Calculated properties

formula, case, functional, result
transition state for the gas-phase protolysis reaction PtF6 + CH3SH → Pt(CH3S)F5 + HF, "triplet path, step 2 of 2", ωB97X-D3(BJ), unsigned imaginary frequency νi 182 1/cm; bond length d_F–S of the additional bond between the two reacting species 2.22 angstrom; F–S Mayer BO (additional inter-reactant bond) 0.28; bond length d_F–H of the additional bond between the two reacting species 1.48 angstrom; F–H Mayer BO (additional inter-reactant bond) 0.18; q_Hirshfeld (first reactant fragment) -0.67 e
the transition state of the gas-phase protolysis NbCl5 + HBr → NbBrCl4 + HCl, singlet path, ωB97X-D3(BJ), unsigned imaginary frequency νi 579 1/cm; q_Hirshfeld (first reactant fragment) 0.01 e
first transition state in the aqueous cleavage of the Ta-O bond of TaO(OH)2-OTaO(OH)2 (a cluster model of Ta2O5) by NH2OH (by its O), "3 further explicit waters, etchant at 1 mol/L, a path on which the metal first binds the new group; at this point: Ta-O forms and H transfer", B3LYP-D4/C-PCM, imag. freq. (abs. value) 100 1/cm; bond-forming Ta–O distance 3.206 angstrom
transition state of the gas-phase protolysis MoHCp2F + HF → MoCp2F2 + H2, singlet path, ωB97X-D3(BJ), unsigned imaginary frequency νi 666 1/cm; bond length d_Mo–H of the additional bond between the two reacting species 2.31 angstrom; Mo–H Mayer BO (additional inter-reactant bond) 0.16; q_Hirshfeld (first reactant fragment) 0.49 e